First-principles data

crystal & space group & case & method & result \\
\hline
Tb$_4$SiSe$_3$ & I4/mmm & - & r2SCAN meta-GGA & calculated density 7.67 g/cm3; energy above the convex hull of competing phases -5 meV/atom; total density of states (TDOS) at E$_F$ 0.32 per eV per atom \\
Ag8HgZn15B8O32 & I-4 & - & r²SCANh & theoretical SOC-corrected band gap 1.64 eV; calculated density 6.56 g/cm3; energy above the convex hull of competing phases 51 meV/atom \\
Mg3HgO4 & Pmn21 & - & r2SCAN meta-GGA & volume 13.1 Å^3/atom \\
bismuth(III) azide (010) surface & P-1 & against: Si & DD-RSH-CAM, as a correction to r²SCAN+rVV10 & IP (DD-RSH-CAM) 7.79 eV; DD-RSH-CAM electron affinity 4.04 eV \\